Computed values

[HSE06 ΔSCF on r2SCAN geometries] InGaZnO4 quenched into the amorphous state at 3 K ps⁻¹, O atom (neighbours Ga at 1.84 Å (which has 4 O), In at 2.10 Å (6 O), In at 2.12 Å (5 O); 2.5 Å from the defect) at interstitial H (charge -1; as H on metal; nearest metals Zn at 1.8 Å, In at 2.0 Å, In at 2.4 Å, Ga at 2.7 Å and Ga at 2.7 Å) (remark: not checked against measurements; a learned potential made the glass; usually not the lowest form at this charge; without the cell's charged background, about 0.2 eV higher per unit of positive charge): core-level O 1s binding-energy shift (relative to its element's mean in the defect-free film) = -0.30 eV